Simulation summary

Q: What does r²SCANh give for Pr2Ti2O5S2 (space group I4/mmm, tetragonal) (remark: 4f moments left out)?
A: The net spin moment is 0.0 μB per atom.

Q: What does r²SCAN give for a (11-20) slab of Ba2Mn2Bi2O (space group P63/mmc, hexagonal)?
A: The E_vac − E_VBM is 3.7 eV.